Compound & Space group & Case & Theory & Remark & Result & measured \\
\hline
NaLiRh5CuAu4In20 & Cm & (100) surface & DFT (r2SCAN) & on the RhAuIn4 side of (100), C next to Rh, O to In & r2SCAN E$_{act}$ for CO$_2$_ads dissociation 0.89 eV; r²SCAN barrier height E$_b$ for dissociative chemisorption of gaseous CO$_2$ 0.73 eV; r²SCAN co-adsorption energy of adjacent CO$_2$ fragments -0.17 eV; energy of the CO$_2$ dissociation transition state with the r2SCAN functional 0.73 eV & - \\
Mg2Zr & P-3m1 & - & DFT (r2SCAN) & - & formation energy 0.0 eV per atom & - \\
Ta20Si13 & C2/c & - & DFT-PBEsol & - & mean atomic volume 16 Å³ per atom & - \\
TlAgZn$_7$Be$_7$S$_{16}$ & Cm, No. 8 & - & r2SCANh & - & calculated band gap including spin-orbit coupling 1.77 eV; energy relative to competing phases 76 meV per atom & - \\
MnInReO$_7$ & P-3, No. 147 & - & r2SCAN+U+rVV10 & the magnetic order is undecided & maximum on-site magnetic moment 2.61 μ_B; saturation magnetisation μ_0M_s 0.27 T; energy by which FM order is favored over the best competing order 0.0 meV per magnetic atom & - \\
LiGdHg$_6$Cd$_4$Te$_4$Se$_8$(1-10) slab & P1, No. 1 & - & r2SCAN+rVV10 & - & γ$_{surf}$ 0.3 J/m^2 & - \\
ZnGa$_2$GeP$_4$ & I-42m, No. 121 & - & DFT (r2SCAN) & - & hydrogenic donor binding energy 93.8 meV; effective Bohr radius of a hydrogenic donor 6.4 Å; static dielectric constant for point-charge screening 11.8 & - \\
Os$_3$As$_2$S$_4$ & P2$_1$/c, No. 14 & - & DFT (r2SCAN) & - & mass density 9.63 g/cc; energy relative to competing phases 60 meV per atom; atomization energy per atom 5.06 eV per atom & - \\
Sc2V3O6 & C2/m & - & hybrid DFT (HSE06) & - & magnetic moment 0.0 μB/atom & - \\
Ba$_2$NiPtO$_6$ & P-3m1, No. 164 & - & a learned potential, on slabs that it relaxed and DFT didn't & - & mean surface energy γ of the equilibrium morphology (slabs relaxed by ML force field, not by DFT) 0.92 J/m^2; surface area share of the dominant form in the equilibrium morphology (slabs relaxed by ML potential, not DFT) 72 %; Wulff shape flatness (MLIP-relaxed slabs, no DFT relaxation) 1; Wulff shape elongation (MLIP-relaxed slabs, no DFT relaxation) 2.45; sphericity Ψ of the Wulff construction from slabs optimized with a machine-learned interatomic potential and not with DFT 0.84 & - \\
Ru$_3$Nb$_4$O$_{14}$(101) slab & P4$_2$/mnm, No. 136 & - & DFT (r2SCAN) & - & E$_{vac}$ − E$_F$ 5.4 eV & - \\
KTh$_2$Sb$_3$ & P-3m1, No. 164 & - & r2SCAN+rVV10 & - & mean atomic volume 36 Å³ per atom & - \\
Mn2FeN3 & P63/mmc & (0001) surface & DFT (r2SCAN) & - & non-dissociative H$_2$O adsorption energy with the r2SCAN functional -0.59 eV & - \\
CdIn$_2$SiP$_4$ & I-42m, No. 121 & - & r2SCAN+rVV10 & - & magnetic moment 0.0 μB/atom & - \\
cubic PbTiO3 & Pm-3m & - & r2SCAN+rVV10 & - & mass density 8.33 g/cc; energy relative to competing phases 19 meV per atom; atomization energy per atom 5.90 eV per atom & PbTiO3 (P4mm): density 7.9 g/cm³ (single crystal) \\
LiSrYMg3N4 & C2/m & - & DFT (r2SCAN) & - & elastic shear modulus 89 GPa; Young's modulus of elasticity 213 GPa & - \\